Calculated properties

Formula, Space group, System, Method, Remark, Result
ordered CuAlSe1.5S0.5, C2, -, r2SCAN's bands fitted to HSE06's (with spin-orbit coupling), -, Eg of the adopted band structure in HSE06 with spin-orbit interaction 2.44 eV
Cu2 Ge1 Se4 Sr1, Ama2, -, Boltzmann equation in r2SCAN+rVV10, -, wave-like tunneling fraction of the lattice thermal conductivity at room temperature from r2SCAN with van der Waals corrections 13.37 %; ratio of maximum to minimum directional lattice thermal conductivity at room temperature from the Boltzmann transport equation with the r2SCAN functional 1.53; lowest principal lattice thermal conductivity at room temperature from the phonon Boltzmann equation with r2SCAN force constants 1.12 W m⁻¹ K⁻¹; mean relative phonon linewidth at room temperature (dispersion-corrected r2SCAN) 4.2 %; direction-averaged lattice contribution to the thermal conductivity at room temperature from Boltzmann transport theory at the r2SCAN level 1.48 W m⁻¹ K⁻¹
PbGeO3, R-3, -, r2SCAN+rVV10, -, formation energy per atom -1.69 eV atom⁻¹
Al5 As3 S3, Pmm2, -, the Bethe-Salpeter equation for an X-ray absorption spectrum (on r2SCAN's bands), at one of S's 2 sites, X-ray absorption cross section at the first maximum of the sulfur K edge from the Bethe–Salpeter equation 0.28 Mb
O8 Si1 Zr3, P-43m, -, r2SCAN, -, elastic shear modulus 101 GPa; Young's modulus 265 GPa
Cd1 In4 P4 S1, R3m, "temperature: 300, grain: 20, mass of: Cd, mass: 65.4", "Boltzmann equation in PET-MAD, on a structure that the potential relaxed and DFT didn't, with Cd's mass set to 65.4", -, "average lattice thermal conductivity at room temperature for a grain size of 20 nm (BTE, machine-learning potential, atomic mass of one element changed) 3.29 W m⁻¹ K⁻¹"
defect chalcopyrite cobalt thiogallate, -, -, r2SCAN, -, theoretical density 3.74 g/cm³; energy relative to competing phases -18 meV atom⁻¹; atomization energy per atom 3.90 eV atom⁻¹
Al7 Cu4, I4/mmm, -, r2SCAN, -, net magnetic moment μ 0.00 μB/atom